We ran DFT (r2SCAN) on 189Os Mössbauer spectroscopy of Os2LiCsO8 [C2/m] and found that its Os IS (vs. 189Ir source) is -2.73 mm/s.